Calculated properties

With HSE06, we obtain for a two-dimensional structure of SnBiSbTe4 [R3m] (layer count 2) a calculated band gap of 0.69 eV. With HSE06@PBE, we obtain for the (10-10) facet of wurtzite CdS [P63mc] (film thickness 3.6 Å) a calculated band gap of 2.89 eV. Measurements on bulk CdS (P63mc) find a band gap of 2.42 eV (bulk).